First-principles data

transition-state theory on rev-vdW-DF2//r2SCAN+rVV10 gives the reaction O-H* + Hf(NMe2)4 → O-Hf(NMe2)3* + HNMe2 (Hf(NMe2)4 = tetrakis(dimethylamido)hafnium) at a full inhibitor layer of pinacolborane (bound by HBpin + H* → BC6H12O2* + H2; 3.3 per nm²), less one molecule per cell, on amorphous HfO2 with 6.7 OH per nm² (1.19 nm² cell, gas at 10 Pa) (remark: not checked against measurements; a surface atom is drawn up, over an unknown barrier; an unconfirmed saddle; one patch of a glass that a learned potential made; the separated products may be too high; with estimated vibrations) a log10 of the net rate per site in s⁻¹ at 150 °C, ignoring competing reactions of -31.2, a log10 of the net rate per site in s⁻¹ at 250 °C, ignoring competing reactions of -26.3 and a log10 of the net rate per site in s⁻¹ at 350 °C, ignoring competing reactions of -22.9.